{"formula": "orthorhombic Ni2TiHf2", "sg": "Immm", "xc": "PET-OMat-S (machine-learned potential)", "remark": "without LO-TO splitting", "top zone-centre optical mode [cm⁻¹]": 262}
{"formula": "tetragonal CuPd3Pt2", "sg": "P4/mmm", "xc": "EAM (force field)", "remark": "without LO-TO splitting", "top zone-centre optical mode [cm⁻¹]": 222}
{"formula": "cubic FeCrVSi", "sg": "F-43m", "xc": "DFT (PBEsol)", "remark": "without LO-TO splitting", "top zone-centre optical mode [cm⁻¹]": 366}
{"formula": "rhombohedral V3N2", "sg": "R-3c", "xc": "PET-OMAD-S (machine-learned potential)", "remark": "without LO-TO splitting", "top zone-centre optical mode [cm⁻¹]": 671}